CsHf3Bi4Sb (P3m1)
functional: r2SCAN meta-GGA
rigidity modulus: 12 GPa
Young's modulus: 31 GPa

GaV12O6 (R-3)
functional: DFT (PBEsol)
rigidity modulus: 38 GPa
Young's modulus: 107 GPa

Mg3Te2Se (Imm2)
functional: r2SCAN+rVV10
rigidity modulus: 14 GPa
Young's modulus: 39 GPa

monoclinic Fe<sub>4</sub>Ga<sub>11</sub>Ge (P2/m, No. 10)
functional: r2SCAN meta-GGA
rigidity modulus: 70 GPa
Young's modulus: 175 GPa

triclinic In<sub>3</sub>Ga<sub>2</sub>Al<sub>5</sub>Sb<sub>8</sub>As<sub>2</sub> (P1, No. 1)
functional: r2SCAN meta-GGA
rigidity modulus: 31 GPa
Young's modulus: 79 GPa

trigonal ScZr<sub>4</sub>B<sub>4</sub>C<sub>3</sub> (P-3m1, No. 164)
functional: r2SCAN meta-GGA
rigidity modulus: 185 GPa
Young's modulus: 432 GPa

TiMgAs₂O₈ (Cmm2, orthorhombic)
functional: r2SCAN meta-GGA
rigidity modulus: 123 GPa
Young's modulus: 310 GPa

hexagonal Rb<sub>2</sub>W<sub>3</sub>Mo<sub>3</sub>Te<sub>3</sub>Se<sub>3</sub> (P-6, No. 174)
functional: r2SCAN meta-GGA
rigidity modulus: 16 GPa
Young's modulus: 40 GPa

Cs2KCrF6 (Fm-3m)
functional: r2SCAN meta-GGA
rigidity modulus: 21 GPa
Young's modulus: 53 GPa

trigonal LaAlN<sub>2</sub> (P3<sub>1</sub>21, No. 152)
functional: r2SCAN meta-GGA
rigidity modulus: 86 GPa
Young's modulus: 217 GPa

orthorhombic Fe<sub>2</sub>Ir<sub>3</sub>Sn (Cmmm, No. 65)
functional: r2SCAN meta-GGA
rigidity modulus: 98 GPa
Young's modulus: 259 GPa

AgSc2AsTe2 (R-3m)
functional: r2SCAN+rVV10
rigidity modulus: 32 GPa
Young's modulus: 83 GPa